First-principles data

## monoclinic CuO10P2Ti2(10-2) slab (space group P2_1/c, #14), O-terminated, with Ti beneath
r2SCAN meta-GGA results
empty surface states below conduction bottom: 0.25 eV
tensile surface stress averaged over directions: 3.2 N/m

## tetragonal CuSi2Ti(001) slab (space group P4/nmm, #129), Si-terminated, with Ti beneath
r2SCAN meta-GGA results
work function: 4.15 eV

## θ-alumina, V_O migration, charge state +2
RPA+ on HSE06's orbitals results
remark: not checked against measurements
migration barrier (one hop, over the second shortest distance, 2.57 Å): 2.07 eV

## tetragonal IrNb2Ta(100) slab (space group P4_2/mmc, #131), Nb-terminated, with Ta2Ir beneath and, on the other side, Nb2Ir-terminated, with Nb beneath
r2SCAN meta-GGA results
mean surface energy: 2.84 J/m²
mean tensile surface stress averaged over directions: 3.4 N/m

## orthorhombic B2C2Mg (space group Cmce, #64), carbon-on-boron antisite, Wyck. 8e, frac. coords [0.25, 0.09, 0.25]
r2SCAN with HSE06 band edges results
transition level above valence band (+1/0): 1.57 eV
transition level below conduction band (+1/0): 0.32 eV

## cubic Ga4Pt13Y6(110) slab (space group Im-3m, #229), terminated by 2 Y, with 4 Pt beneath
r2SCAN meta-GGA results
work function: 3.63 eV

## gallium nitride (GaN), interstitial aluminum diffusion, charge state +1
r2SCAN meta-GGA results
migration barrier (within the (0 0 1) plane): 1.52 eV
upper bound on the migration barrier (in all three dimensions): 1.82 eV

## polar orthorhombic hafnium oxide (space group Pca2_1, #29), interstitial arsenic diffusion, charge state -1
r2SCAN meta-GGA results
migration barrier (along [1 0 0]): 0.56 eV
upper bound on the migration barrier (within the (0 1 0) plane): 1.27 eV
upper bound on the migration barrier (in all three dimensions): 2.08 eV

## cubic ordered Mg0.25Cd0.75S(110) slab (space group P-43m, #215), Cd2S2-terminated, with MgCdS2 beneath, from the bulk band edges
HSE06 hybrid DFT results
electron affinity: 4.25 eV

## C14H14Cl2CuN2 (space group P-1)
r2SCAN+rVV10 results
net moment: 0.00 μB/atom

## tetragonal Ba2F6Ni(103) slab (space group I4/mmm, #139), terminated by a half-occupied layer of F, with F and F beneath, from the bulk band edges
r2SCAN+U results
ionization energy: 7.47 eV

## indium arsenide (InAs)
r2SCAN+rVV10 results
theoretical band gap: 0.13 eV
observed: band gap = 0.35 eV (298 K)

## monoclinic AsAuO4(021) slab (space group C2/c, #15), O-terminated, with a half-occupied layer of Au and As beneath
r2SCAN meta-GGA results
surface energy: 0.96 J/m2

## aluminum nitride (AlN), substitutional carbon impurity at the nitrogen site paired with a substitutional carbon impurity at the nitrogen site
PBE0 results
remark: C_N–C_N(+4) may not be converged; C_N–C_N(+3) may not be converged
transition level above valence band (+4/+3): 1.25 eV

## MgZnSe2 (space group Pmc21), Tm on Zn's site, in the growth that favours it most
r2SCAN+rVV10 with HSE06 band edges results
formation energy with Fermi level at valence band top (charge +1): -0.76 eV
formation energy with Fermi level at valence band top (charge 0): 2.20 eV
formation energy with Fermi level at valence band top (charge -1): 5.30 eV

## orthorhombic S4SnSr2 (space group Ama2, #40), tin-site vacancy
r2SCAN+rVV10 with HSE06 band edges results
remark: further charges may be stable
unpaired electrons (charge +3): 1
unpaired electrons (charge +2): 0.00
unpaired electrons (charge 0): 0.00
unpaired electrons (charge -2): 0.00
unpaired electrons (charge -3): 1
unpaired electrons (charge -4): 0.00